Calculated properties

[r²SCAN] CdBe₃SeTe₃ (No. 160), 2 GPa (remark: without LO-TO splitting): highest optical phonon frequency at Γ = 544 cm⁻¹
[SevenNet-l3i5 (machine-learned potential)] Cu₂CdSiSe₄ (No. 31), +1% [010] uniaxial strain (remark: without LO-TO splitting): highest optical phonon frequency at Γ = 386 cm⁻¹
[GGA-PBEsol] c-Zr3N4 (I-43d), +1% biaxial strain in the (001) plane (remark: without LO-TO splitting): highest optical phonon frequency at Γ = 647 cm⁻¹
[HSE06+D3(BJ)] 1T-tantalum diselenide (remark: without LO-TO splitting): highest optical phonon frequency at Γ = 289 cm⁻¹
[r²SCAN] ScHOSe (No. 11), using the YHOSe cell parameters (remark: without LO-TO splitting): highest optical phonon frequency at Γ = 3634 cm⁻¹
[HISS] Ge₅Si₂C (No. 156) (remark: without LO-TO splitting): highest optical phonon frequency at Γ = 787 cm⁻¹
[MACE-MPA-0 (machine-learned potential)] AlPOS₃ (No. 1) (remark: without LO-TO splitting): highest optical phonon frequency at Γ = 951 cm⁻¹
[GGA-PBEsol] barium metaphosphate (BaP₂O₆) (No. 162) (remark: without LO-TO splitting): highest optical phonon frequency at Γ = 892 cm⁻¹
[LDA] L12 TiPt₃ (No. 221) (remark: without LO-TO splitting): highest optical phonon frequency at Γ = 184 cm⁻¹
[rev-vdW-DF2] HfTeHBr (R3m) (remark: without LO-TO splitting): highest optical phonon frequency at Γ = 1011 cm⁻¹
[PET-OMat-S (machine-learned potential)] TaRuIrRh (Pmmm) (remark: without LO-TO splitting): highest optical phonon frequency at Γ = 200 cm⁻¹
[GFN1-xTB (tight binding)] Be₃MgSeTe₃ (No. 160) (remark: without LO-TO splitting): highest optical phonon frequency at Γ = 644 cm⁻¹
[GGA-PBEsol] Ba2In2O5 (Ima2), -1.2% uniaxial strain along [100] (remark: without LO-TO splitting): highest optical phonon frequency at Γ = 620 cm⁻¹
[GGA-PBEsol] ordered Ba₀.₅Ca₀.₅Te (No. 166) (remark: without LO-TO splitting): highest optical phonon frequency at Γ = 184 cm⁻¹
[SevenNet-l3i5+D3(BJ) (machine-learned potential)] Ba₂PbF₆ (No. 71) (remark: without LO-TO splitting): highest optical phonon frequency at Γ = 305 cm⁻¹
[MACE-MPA-0 (machine-learned potential)] Hf₃TaP (No. 221) (remark: without LO-TO splitting): highest optical phonon frequency at Γ = 415 cm⁻¹